CaPt2Au4 (space group I4/mmm), -2.4% uniaxial strain along [110] by HSE06 hybrid DFT -> theoretical band gap 0.00 eV
Mn2FePt9 (space group P-3m1) by MS-B86bl -> net moment 1.10 μB per atom
Cd2Ge3O8 (space group C2/m) by MACE-MPA-0 (machine-learned potential) -> energy of formation -1.65 eV per atom
TiV4W (space group F-43m) by DFT (PBEsol) -> lattice constant a 6.951 Å, density 8.613 g/cm³, mean distance to the nearest neighbour 2.597 Å